Task: estimate the HSE06 hybrid DFT result for Ac5Ge8 (Fdd2).
Answer: net magnetic moment μ 0.00 μ_B/atom

Q: What does r²SCAN+U give for Au5VO4 (I-4m2)?
A: The net magnetic moment μ is 0.18 μ_B/atom.